DFT results

According to HSE06 hybrid DFT, a Cu–N defect pair (Cu(i)–N(O)) in baddeleyite-type HfO2 (remark: N_O–Cu_i(+5) may not be converged; the host may rearrange around N_O(+3)) has a binding energy ((N(O)–Cu(i))^{•••••} formed from N(O)^{•••} + Cu(i)^{••}, positive if bound) of -1.01 eV.